1. Ga2AlP2As in P3m1: DFT (PBE) formation energy from the elements -0.5 eV per atom
2. Fe7Co4Ni3 in P4/mmm, at 8 GPa: DFT (PBEsol) density of electronic states g(E) within roughly 0.4 eV on either side of the Fermi level 1.059 states/eV per atom, spin polarization P close to the Fermi level -66.04 %, largest local spin magnetic moment μ_spin 2.668 μB